Task: estimate the HSE result for a N substitutional on O (N_O) (site 2 of 2) in VMg5O6 in C2/m (1 in 18).
Answer: lattice constant a 5.178 Å, lattice constant b 8.952 Å, lattice constant c 5.180 Å, mean distance from the doped site to its 6 nearest neighbours 2.084 Å and change in volume per atom 0.090 %

Task: estimate the r²SCAN result for Ga4Ru4Ba3 in I-43m.
Answer: lattice constant a 7.916 Å

Task: estimate the r²SCAN result for Al2BAs3 in Imm2.
Answer: lattice constant a 3.770 Å, lattice constant b 11.43 Å and lattice constant c 5.464 Å

Q: What does r²SCAN give for AlP in P42/mnm?
A: The lattice constant a is 6.643 Å and the lattice constant c is 3.897 Å.

Q: What does r²SCAN give for Al substituting for Zn in La2Zn2AsSbO2 in P4mm (1 in 8)?
A: The lattice constant a is 4.192 Å, the lattice constant c is 9.242 Å, the mean distance from the doped site to its 8 nearest neighbours is 2.810 Å and the change in volume per atom is 0.305 %.

Task: estimate the HSE result for Cr substituting for Ta in Ta2O5 in Pmmn (12.5% Cr).
Answer: lattice constant a 3.817 Å, lattice constant b 12.75 Å, lattice constant c 3.888 Å, mean distance from the doped site to its 6 nearest neighbours 1.878 Å and change in volume per atom -1.867 %

Q: What does r²SCAN give for a Ca substitutional on Ba (Ca_Ba) in BaSe2S in P-421m (1 in 8)?
A: The lattice constant a is 7.160 Å, the lattice constant c is 4.321 Å, the mean distance from the doped site to its 12 nearest neighbours is 3.399 Å and the change in volume per atom is -1.654 %.

Task: estimate the r²SCAN result for RhW in P-1.
Answer: lattice constant a 2.744 Å, lattice constant b 4.428 Å, lattice constant c 4.814 Å, density 16.29 g/cm³, mean distance to the nearest neighbour 2.704 Å and mean distance from Rh to its 12 nearest neighbours 2.746 Å

Task: estimate the r²SCAN result for Ni3Ba in P63/mmc.
Answer: lattice constant a 4.084 Å, lattice constant c 10.63 Å, density 6.777 g/cm³, mean distance to the nearest neighbour 2.493 Å and shortest distance between two atoms 2.367 Å

Task: estimate the r²SCAN result for a S substitutional on O (S_O) in anti-CdI2-type Ti2O (1 in 9).
Answer: lattice constant a 2.996 Å, lattice constant c 4.849 Å, mean distance from the doped site to its 6 nearest neighbours 2.272 Å and change in volume per atom 3.791 %

Task: estimate the r²SCAN result for Ga5AlP5Sb in Pmm2.
Answer: lattice constant a 3.934 Å, lattice constant b 3.941 Å and lattice constant c 16.72 Å

Q: What does r²SCAN give for a Ga substitutional on Co (Ga_Co) (6-fold site) in Co7Zr4Ge6 in Im-3m (1 in 14)?
A: The lattice constant a is 7.889 Å, the mean distance from the doped site to its 6 nearest neighbours is 2.628 Å and the change in volume per atom is 2.446 %.

Task: estimate the r²SCAN result for Ge5Si4C in Imm2.
Answer: lattice constant a 3.761 Å, lattice constant b 3.800 Å and lattice constant c 26.85 Å

Task: estimate the r2SCAN+D3(BJ) result for As substituting for Se (site 6 of 7) in Sn3GeSSe7 in P3m1 (1 in 21).
Answer: lattice constant a 3.738 Å, lattice constant c 24.76 Å, mean distance from the doped site to its 3 nearest neighbours 2.700 Å and change in volume per atom -0.268 %

Q: What does GGA-PBEsol give for ordered Cd0.75Zn0.25O in Cmmm?
A: The lattice constant a is 6.525 Å, the lattice constant b is 9.182 Å, the lattice constant c is 3.280 Å, the density is 7.887 g/cm³, the mean distance to the nearest neighbour is 2.216 Å and the mean distance from Cd to its 6 nearest neighbours is 2.342 Å.

Task: estimate the GGA-PBEsol result for ordered NaCdP0.5Sb0.5 in Cm.
Answer: lattice constant a 8.107 Å, lattice constant b 4.703 Å, lattice constant c 8.094 Å, density 4.835 g/cm³, mean distance to the nearest neighbour 2.780 Å and mean distance from Sb to its 8 nearest neighbours 2.940 Å

Q: What does GGA-PBEsol give for V2CO in Cmcm?
A: The lattice constant a is 2.909 Å, the lattice constant b is 5.046 Å, the lattice constant c is 9.773 Å, the density is 6.013 g/cm³, the mean distance to the nearest neighbour is 2.031 Å and the mean distance from V to its 6 nearest neighbours is 2.083 Å.

Q: What does r²SCAN give for Pb substituting for Sn in HfCuSn in I4/mmm (1 in 10)?
A: The lattice constant a is 4.022 Å, the lattice constant c is 13.93 Å, the mean distance from the doped site to its 9 nearest neighbours is 2.844 Å and the change in volume per atom is 0.562 %.

Q: What does r²SCAN give for Sb substituting for Ru in Sr3Ru2O7 in Ccce (1 in 8)?
A: The lattice constant a is 5.548 Å, the lattice constant b is 20.65 Å, the lattice constant c is 5.547 Å, the mean distance from the doped site to its 6 nearest neighbours is 1.971 Å and the change in volume per atom is 0.978 %.

Task: estimate the r²SCAN result for an I substitutional on Se (I_Se) (site 2 of 3) in Zn2Cd5Se3Te4 in R3m (1 in 9).
Answer: lattice constant a 4.461 Å, lattice constant c 76.07 Å, mean distance from the doped site to its 4 nearest neighbours 3.002 Å and change in volume per atom 2.342 %

Task: estimate the r²SCAN result for substitutional Fe (Fe_W) (12-fold site) in W in Pm-3n (1 in 32).
Answer: lattice constant a 5.039 Å, mean distance from the doped site to its 12 nearest neighbours 2.787 Å and change in volume per atom -0.913 %

Q: What does GGA-PBEsol give for TaNbCr3Co in P2/m?
A: The lattice constant a is 4.902 Å, the lattice constant b is 4.725 Å, the lattice constant c is 6.808 Å, the density is 10.31 g/cm³, the mean distance to the nearest neighbour is 2.511 Å and the mean distance from Co to its 6 nearest neighbours is 2.451 Å.

Q: What does r²SCAN give for a Ca substitutional on Fe (Ca_Fe) (site 1 of 2) in Fe3O4 in Amm2 (1 in 18)?
A: The lattice constant a is 9.815 Å, the lattice constant b is 2.836 Å, the lattice constant c is 9.824 Å, the mean distance from the doped site to its 6 nearest neighbours is 2.280 Å and the change in volume per atom is 1.643 %.

Task: estimate the r²SCAN result for an Au substitutional on Cd (Au_Cd) (site 2 of 2) in HgCd2AsI3 in Pm (1 in 8).
Answer: lattice constant a 7.536 Å, lattice constant b 4.442 Å, lattice constant c 8.020 Å, mean distance from the doped site to its 4 nearest neighbours 3.075 Å and change in volume per atom -1.581 %